First-principles data

According to DFT (r2SCAN), WCrMnGa [F-43m] has a reflectance at 450 nm of 61 %, a reflectance at 550 nm of 57 %, a reflectance at 633 nm of 53 % and a reflectance at 650 nm of 53 %.

According to DFT (r2SCAN), VNi7As2 [I4/mmm] has a volume per atom of 12.3 Å3/atom.

At the DFT (r2SCAN) level, MgIrP [P21/c] shows a modulus of elasticity in shear of 62.6 GPa, a Young's modulus of 160 GPa, a Poisson ratio of 0.28, a mass density of 8.86 g cm⁻³, a K of 117 GPa and an elastic anisotropy (universal index) of 0.47.

According to DFT (r2SCAN), TaW6Mo [P4/mmm] has a bulk modulus K of 299 GPa.